Simulation summary

The (131) face of ScHf₂Ta₃C₆ (scandium hafnium tantalum carbide) (C2/m) was studied in DFT-r2SCAN, where its γ_surf equals 1.69 J m⁻².

The (100) face of Cs₃AlBi₂ intermetallic (P2₁/c) was studied in r2SCAN+rVV10 (remark: may be polar), where its γ_surf equals 0.31 J m⁻².

Within DFT-r2SCAN, the (10-12) surface of ScTi2B6 (R-3m) is found to have a γ_surf of 3.29 J m⁻².

The (100) surface of HfBeGa2 (P4/mmm) was studied in DFT-r2SCAN, where its γ_surf equals 1.59 J m⁻².

The (112) face of Hf₂Si₃ (hafnium silicide) (Pmmn) was studied in r2SCAN+rVV10, where its γ_surf equals 1.85 J m⁻².

Within r2SCAN+rVV10, the (112) face of Ga₂Ge₃Se (I-4m2) is found to have a γ_surf of 0.96 J m⁻².

Within DFT-r2SCAN, the (001) face of Ag₂ZnTiSe₄ (silver zinc titanium selenide) (I-42m) (remark: may be polar) is found to have a γ_surf of 0.97 J m⁻².

Within r2SCAN+rVV10, the (301) surface of SiPF7 (Pmn21) is found to have a γ_surf of 0.10 J m⁻².

The (011) surface of Sn4GePI (Fdd2) was studied in DFT-r2SCAN, where its γ_surf equals 0.32 J m⁻².

Within DFT-r2SCAN, the (11-1) face of Na₄Ba₃Ge₂N₆ (C2/m) is found to have a γ_surf of 0.67 J m⁻².

Within DFT-r2SCAN, the (301) face of Mo₃B₂ (molybdenum boride) (P4/mbm) is found to have a γ_surf of 3.11 J m⁻².

The (100) face of pyrite CuS₂ was studied in DFT-r2SCAN, where its γ_surf equals 0.28 J m⁻².

Within DFT-r2SCAN, the (21-31) surface of BaMg3Ag2 (P6/mmm) is found to have a γ_surf of 0.70 J m⁻².

The (10-10) face of Se₉S (P3₁21) was studied in r2SCAN+rVV10, where its γ_surf equals 0.18 J m⁻².

Within DFT-r2SCAN, the (211) surface of Sr4PtSb2 (I-42d) (remark: perhaps lowered by a distortion) is found to have a γ_surf of 0.60 J m⁻².

The (0001) surface of SrCdInSbO6 (R3) was studied in DFT-r2SCAN, where its γ_surf equals 0.74 J m⁻².